DFT results

crystal & space group & system & method & remark & result \\
\hline
monoclinic ZrO2 & P21/c, monoclinic & Nb_Zr-Hf_Zr associate, charge -1, spin 1, about C1 symmetry, nucleus: Zr with 7 O at 2.07 to 2.26 Å, 3.43 Å from the atom with the most spin & PBEsol on HSE06 geometries & not checked against measurements & quadrupole coupling eQVzz/h of ⁹¹Zr -21.0 MHz \\
inward diffusion of N at the Cu(100) surface & - & the most weakly bound atom of an adsorbed layer of 5.1 N atoms/nm² (3 per cell), with the others left on the surface, from its most stable site on the surface to that up to 2.15 Å deep & r2SCAN+rVV10 on rescaled rev-vdW-DF2 geometries & not checked against measurements; metastable, as a structure with two adatoms bonded lies lower & overall barrier (without zero-point energy) 1.48 eV \\
the reaction N2H4* → 2 NH2* on Rh(111) precovered with 1.9 (Cp) per nm² & - & 1.57 nm² cell & rev-vdW-DF2 & - & N-N distance in the transition state (breaking bond) 1.95 Å; magnitude of the transition state's imaginary frequency (rigid slab) 280 cm-1; net Bader charge on the adsorbate in the transition state -0.10 e; zero-point correction to the forward barrier -0.11 eV \\
BN & F-43m & interstitial Au & DD-RSH-CAM & the guest may have taken a host atom's site & distance from the Au atom to its nearest neighbour, N (charge +3) 1.93 Å; distance from the Au atom to its nearest neighbour, N (charge +2) 1.92 Å; distance from the Au atom to its nearest neighbour, N (charge +1) 1.95 Å; distance from the Au atom to its nearest neighbour, N (charge -1) 1.93 Å \\
amorphous ternary oxide containing indium and gallium in a mole ratio of 1 to 2 & - & O atom (bonded to 1 In and 2 Ga at 1.84 to 2.16 Å) (the higher in coupling of 2 such), quenched, defect-free, sample ID 5 & r2SCAN & such values missed their lab check; a learned potential made the glass & quadrupole coupling C_Q of ¹⁷O 6.06 MHz; field-gradient asymmetry η 0.28 \\
bare 4H-SiC(11-20) & - & C atom (in C4H12NSi; bonded to 3 H and Si; one of 2 alike) of reacted SiMe3(NMe2) (split into C4H12NSi (on C and Si) and CH3 (on Si)), coverage 0.93 per nm² & r2SCAN+rVV10 & other products may be lower & bond length C-H 1.09 Å; bond length C-Si 1.87 Å; height above the adsorbate-free surface's top heavy atom 3.1 Å \\
a free-standing (001) film of 6 cation layers cut from monoclinic (P21/c) Hf0.5Zr0.5O2 & - & Hf and Zr in alternate planes, 2×1 cell, bare, doped with 2 Dy for Hf and 1 O vacancy per 53 Å² cell, dopants in the middle layers & LDA on r2SCAN+rVV10 geometries & not checked against measurements & solution energy (taking up bixbyite Dy2O3 and giving off monoclinic HfO2) 0.513 eV per Dy \\
tetragonal GaAlSb2 & P-4m2, tetragonal & C_Al, ordered alloy, at the chemical-potential limit that minimizes the defect formation energy, μ_C = 0 eV and μ_Al = -0.48 eV referenced to the elements & r2SCAN+rVV10 with HSE06 band edges & not checked against measurements & formation energy with Fermi level at valence band top (charge +1) 3.47 eV; formation energy with Fermi level at valence band top (charge 0) 4.14 eV; formation energy with Fermi level at valence band top (charge -1) 5.13 eV; formation energy with Fermi level in mid gap 4.02 eV \\
adlayer of CH2CHCH2 on the Al-terminated (10-11) surface of Ni2Al3 & - & cell cross-section 1.21 nm^2 & rev-vdW-DF2 & a forced packing, past saturation & work function (8.3 per nm²) 4.53 eV; mean Bader charge per adsorbate (8.3 per nm²) -0.82 e \\
reaction SiH3CH3* → CH3* + SiH3* on Si-terminated IrSi(011) (axes b < a < c) precovered with 4.4 PF3 per nm² & - & cell cross-section 1.57 nm^2 & harmonic transition-state theory on RPBE//rev-vdW-DF2 & an adsorbed state may be short-lived & log10 of the backward rate constant in s⁻¹ (300 °C, per site at unit coverages) -7.4 \\
HfO2 (amorphous, 6.7 surface OH per nm²) & - & N atom (bonded to 2 C and Si) of intact adsorbed SiH2(NMe2)2, at a coverage of 0.84/nm² & HSE06 ΔSCF on r2SCAN+rVV10 geometries & its lab check passed, but had no case like this; one small patch, and a learned potential made the glass & core-level N 1s binding energy (from the vacuum level of the adsorbate-free surface, calibrated to one measured line) 403.41 eV \\
reaction Al(N(CH3)2)(dmap)* → Al(dmap)* + N(CH3)2* on Al/Cu-terminated θ-CuAl2(101) & - & dmap: 1-dimethylamino-2-propoxide & r2SCAN+rVV10//rev-vdW-DF2 & this method puts whole depositions too far uphill & reaction energy (each species adsorbed separately) -0.12 eV \\